At the r2SCAN + T-matrix and Boltzmann transport level, B on C's site in C in Fd-3m (neutral, 1 unpaired electron, 1e20 defects/cm³) (remark: this method missed its lab check; leaves out scattering by the defect's spin or reorientation; the change in the bonds probably reaches beyond the atoms calculated; rough, as its electronic state depends on the k-points; the force constants are rough; sensitive to a small gap between the defect's levels) shows a mean phonon-defect scattering rate from the mass change alone (4 THz) of 0.00042 ns⁻¹, a mean phonon-defect scattering rate from the mass change alone (6 THz) of 0.0022 ns⁻¹, a mean phonon-defect scattering rate from the mass change alone (8 THz) of 0.0074 ns⁻¹, a mean phonon-defect scattering rate from the mass change alone (12 THz) of 0.044 ns⁻¹, a mean phonon-defect scattering rate from the mass change alone (16 THz) of 0.22 ns⁻¹ and a mean phonon-defect scattering rate from the mass change alone (24 THz) of 0.98 ns⁻¹.
At the hybrid DFT (HSE06) level, O interstitial in amorphous Ga-Zn-O (Ga:Zn = 5:1) (where, in charge state 0, a peroxide bond joins an O lying 2.00 Å from Ga and 2.32 Å from Zn to an O lying 1.89 and 1.93 Å from two Ga atoms) (remark: a learned potential made the glass; not checked against measurements, and a related check on crystals missed; a single hole may be bound too weakly; one site in one model) shows an effective correlation energy U of -1.16 eV.
According to PBEsol + defect scattering theory, interstitial Ga in CoSi2 in Fm-3m (remark: not checked against measurements; may not be converged with the cell's size) has a residual resistivity in the dilute limit of 4.60 μΩ cm per at.%.
At the r2SCAN on r2SCAN+rVV10 geometries level, a Cl atom (bonded to Ti of the surface; one of 2 alike) of reacted Cl2 (split into 2 × Cl (on Ti)) on bare TiN (100) substrate (coverage = 0.86/nm2) (remark: other products may be lower) shows a Bader charge of Cl (ground state) of -0.67 e, a Bader charge of Cl (with the core hole, counting its charge) of 0.00 e and an adsorbate's gain of Bader electrons with the core hole (which overstates the charge transfer) of 0.39.